Computed values

compound & symmetry & system & functional & remark & result \\
\hline
tetragonal ordered Sn$_{0.5}$Si$_{0.5}$O$_2$ & I4$_1$/amd, No. 141 & (110)-oriented surface, 11.6 Å film & PBE & - & γ$_{surf}$ 0.94 J/m2 \\
Be2YNbSi2 & P-3m1 & neutral Be-on-Si antisite, under +2% of biaxial strain in the (0001) plane (on the ordered crystal's own axes), 24-atom cell, from the pure elements & r2SCAN & doubtful: it includes the strain energy of another functional's geometry & formation energy E$_f$ 1.09 eV \\